Simulation summary

formula & system & theory & net spin moment [μB/atom] \\
\hline
Fe4Ge & (110) film, about 9 Å thick, with Os for the outermost Fe & r2SCAN & 1.7 \\